Simulation summary

r2SCAN gives Cu4Sn2BiSb [P-6m2, No. 187] (m/n superlattice, m = 1, n = 1) a theoretical density of 8.736 g/cm³, an average nearest-neighbor distance of 2.622 Å, a cell parameter a of 4.214 Å, a unit cell dimension c of 10.17 Å, a Sb–neighbour distance averaged over the 6 closest atoms of 2.734 Å and a Bi–neighbour distance averaged over the 6 closest atoms of 2.772 Å.
r2SCAN gives LaRhBC [P4/nmm, No. 129] a theoretical density of 7.425 g/cm³, an average nearest-neighbor distance of 1.979 Å, a cell parameter a of 3.869 Å, a unit cell dimension c of 7.909 Å and an average distance between each C atom and its closest neighbour of 1.504 Å.
PBEsol predicts that Ta2Nb2Mn3Fe [Pmm2, No. 25] (m/n superlattice, m = 2, n = 2) has a theoretical density of 11.52 g/cm³, an average nearest-neighbor distance of 2.612 Å, a cell parameter a of 3.029 Å, a b-axis lattice constant of 4.283 Å, a unit cell dimension c of 8.533 Å and a Nb–neighbour distance averaged over the 8 closest atoms of 2.620 Å.
r2SCAN predicts that ScInTe2 [P-6m2, No. 187] (m/n superlattice, m = 2, n = 2) has a theoretical density of 5.319 g/cm³, an average nearest-neighbor distance of 2.986 Å, a cell parameter a of 4.213 Å, a unit cell dimension c of 16.86 Å, a Sc–neighbour distance averaged over the 6 closest atoms of 2.965 Å and an In–neighbour distance averaged over the 6 closest atoms of 3.525 Å.
PBEsol gives Pt4CoNi [P4/mmm] (1 + 1 superlattice) a theoretical density of 18.27 g/cm³, an average nearest-neighbor distance of 2.593 Å, a cell parameter a of 2.707 Å, a unit cell dimension c of 11.14 Å, a Ni–neighbour distance averaged over the 12 closest atoms of 2.628 Å and a Co–neighbour distance averaged over the 12 closest atoms of 2.635 Å.
HSE06 gives Bi2TaVO8 [I-4m2, No. 119] (m/n superlattice, m = 1, n = 1) a theoretical density of 7.165 g/cm³, an average nearest-neighbor distance of 1.878 Å, a cell parameter a of 7.386 Å, a unit cell dimension c of 6.608 Å, a V–neighbour distance averaged over the 4 closest atoms of 1.708 Å and a Ta–neighbour distance averaged over the 4 closest atoms of 1.844 Å.
HSE06+D3 predicts that Ga2AlInSe2S2 [P3m1, No. 156] (m/n superlattice, m = 2, n = 2) has a theoretical density of 4.210 g/cm³, an average nearest-neighbor distance of 2.439 Å, a cell parameter a of 3.744 Å, a unit cell dimension c of 32.71 Å, an Al–neighbour distance averaged over the 4 closest atoms of 2.390 Å and an In–neighbour distance averaged over the 4 closest atoms of 2.519 Å.
When Mo3Ga (Pm-3n) is measured, a = 4.943 Å (β-W type). r2SCAN predicts that A15 Mo3Ga has a theoretical density of 9.854 g/cm³, an average nearest-neighbor distance of 2.543 Å, a cell parameter a of 4.939 Å and a Ga–neighbour distance averaged over the 12 closest atoms of 2.761 Å.